Simulation summary

At the r²SCAN+rVV10 level, the band of the umbrella of CH3 bonded to Si (3 modes per cell) at the reacting site after the step O-H* + SiMe3(NMe2) → O-SiMe3* + HNMe2 on amorphous InGaZnO₄ with a surface OH density of 6.9 nm⁻² (cell area 1.2 nm²) (remark: such values missed their lab check in r2SCAN+rVV10; one small patch, and a learned potential made the glass; the product may have lower forms) shows an intensity-weighted average harmonic wavenumber of 1256 cm^-1 and a harmonic frequency of the deuterated isotopologue (D replacing H) of 997 cm^-1.

According to rev-vdW-DF2, the band of the Si-O stretch of OH bonded to Al and Si (one mode per cell) at the reacting site before the step Al-O-H* + Hf(NMe2)4 → Al-O-Hf(NMe2)3* + HNMe2 (earlier: AlMe3 monomer binds at O-H and loses Me as CH4, then H2O replaces the grafted group's Me with OH, releasing CH4 (twice)) on α-cristobalite SiO2(101) with 4.9 single silanols per nm² (1.6 nm² cell) (remark: such values missed their lab check in r2SCAN+rVV10; less sure, as it couples to atoms that were held) has a harmonic frequency ω of 793 cm^-1.

At the r²SCAN+rVV10 level, a gain peak (mostly the Si-H stretch of SiH3 bonded to Si; the highest in wavenumber of 3 such) in the infrared difference spectrum (after less before, reacting groups only, field normal to the surface, 20 cm-1 line width) of the step Si2H6(g) → Si2H5* + H* (at neighbouring atoms of two dimers in one row (bare Si and bare Ge)) on bare silicon (001) surface with a 2×1 reconstruction (cell area 2.4 nm²) (remark: the product may have lower forms) shows a harmonic frequency ω of 2221 cm^-1.

At the r²SCAN+rVV10 level, the band of the Ti-Cl stretch of Cl bonded to Ti (one mode per cell) at the reacting site after the step TiCl4 → TiCl3* + Cl* on clean Rh(111) surface (cell area 1.0 nm²) (remark: such values missed their lab check in r2SCAN+rVV10; the product may have lower forms) shows a harmonic frequency ω of 437 cm^-1.

At the PBEsol at r²SCAN's lattice level, the Hf_Al-Hᵢ complex in theta-Al₂O₃ (charge -1, Cs symmetry, local vibrational mode: the 3rd highest of 3) shows a harmonic frequency calculated in the 100-atom host supercell with one k-point of 1272 cm^-1.

At the DFT (r2SCAN) level, the C_Ge-N_Ge complex in α-Ge (at the measured lattice, charge 0, C3v symmetry, local vibrational mode: the 2nd highest of 3, 2-fold degenerate) (remark: the cell may be too small) shows a harmonic frequency ω of 558 cm^-1, a harmonic frequency calculated in the 64-atom host supercell with one k-point of 567 cm^-1 and a ν̃_harm (¹⁴N → ¹⁵N at the defect's N) of 540 cm^-1.

According to rev-vdW-DF2, the band of the bend of NH bonded to two Si (mixed with the rock of NH2 bonded to Si; the lower in wavenumber of 2 such; one mode per cell) at the reacting site before the step N-MoF5* + N2H4 → N-MoF4(NHNH2)* + HF (earlier: MoF6 binds at N-H and loses F as HF; one surface proton had also moved) on β-Si₃N₄(0001) surface terminated with 6.0 NH₂ and 6.0 NH per nm² (cell area 1.5 nm²) (remark: such values missed their lab check in r2SCAN+rVV10) has a harmonic frequency ω of 803 cm^-1.

According to r²SCAN+rVV10, the band of the antisymmetric Ru-C stretch of CH bonded to two C and Ru (2 modes per cell) at the reacting site after the step RuCp2 → Ru(C5H5)* + C5H5* on clean Cu(111) surface (cell area 0.9 nm²) (remark: such values missed their lab check in r2SCAN+rVV10; the product may have lower forms) has an intensity-weighted average harmonic wavenumber of 395 cm^-1 and a harmonic frequency of the deuterated isotopologue (D replacing H) of 373 cm^-1.

At the DFT (r2SCAN) level, the V_O-Hᵢ complex in α-quartz GeO₂ [P3₁21] (charge -1, C2 symmetry, local vibrational mode: the 3rd highest of 4, mostly of atoms other than the defect's H, in a phonon gap) (remark: its lab check passed, but had no case like this; the structure may be metastable in r2SCAN) shows a harmonic frequency ω of 413 cm^-1.

According to DFT (r2SCAN), the Al_Ga-Beᵢ complex in hexagonal GaN (charge +2, Cs symmetry, local vibrational mode: the highest of 10 found about its light atoms) (remark: further local modes may be missing) has a harmonic frequency ω of 858 cm^-1 and a harmonic LVM frequency for ¹⁵N instead of ¹⁴N at one nitrogen located 1.67 Å from the defect beryllium of 854 cm^-1.

At the DFT (r2SCAN) level, the C_As-C_As complex in cubic BAs (charge 0, Cs symmetry, local vibrational mode: the 7th highest of 12 found about its light atoms, in a phonon gap) (remark: its lab check passed, but had no case like this; the structure may be metastable in r2SCAN; a nearby empty level may soften the modes too much; further local modes may be missing) shows a harmonic frequency ω of 437 cm^-1 and a harmonic frequency with both ¹²C atoms of the defect replaced by ¹³C of 431 cm^-1.

According to DFT (r2SCAN), the C_O defect in ferroelectric orthorhombic HfO₂ (charge +3, at a 4-fold site of O, C1 symmetry, local vibrational mode: the highest of 2) (remark: its lab check passed, but had no case like this) has a harmonic frequency ω of 1050 cm^-1, a harmonic frequency with ¹³C substituted for ¹²C at the defect C atom of 1026 cm^-1 and a harmonic wavenumber after ¹⁶O → ¹⁸O isotopic substitution of one oxygen atom 1.40 Å from the defect's carbon of 1036 cm^-1.

At the RPBE level, O on S's site next to Ti on Mo's site in 2H-MoS2 [P63/mmc] (2H polytype, at the measured lattice, charge -2, Cs symmetry, local vibrational mode: the highest of 3) shows a harmonic frequency ω of 529 cm^-1.

According to HSE06 at r²SCAN's lattice, the Ag_Zn-Liᵢ complex in wurtzite ZnO (charge +1, Cs symmetry, local vibrational mode: the highest of 5) (remark: its lab check passed, but had no case like this) has a harmonic frequency ω of 691 cm^-1.

At the r²SCAN+rVV10 level, a gain peak (mostly the antisymmetric deformation of CH3 bonded to N; the highest in wavenumber of 3 such) in the infrared difference spectrum (after less before, reacting groups only, field normal to the surface, 20 cm-1 line width) of the step Hf(NMe2)4 → Hf(NMe2)3* + NMe2* on clean Ru(0001) surface (cell area 1.0 nm²) (remark: such values missed their lab check in r2SCAN+rVV10; the product may have lower forms) shows a harmonic frequency ω of 1483 cm^-1.

At the rev-vdW-DF2 level, the band of the antisymmetric C-H stretch of CH3 bonded to N (the lower in wavenumber of 2 such; 6 modes per cell) at the reacting site after the step C-H* + Hf(NMe2)4 → C-Hf(NMe2)3* + HNMe2 on diamond (111) slab with every top-layer C capped by a single H (cell area 0.9 nm²) (remark: the product may have lower forms) shows an intensity-weighted average harmonic wavenumber of 2880 cm^-1.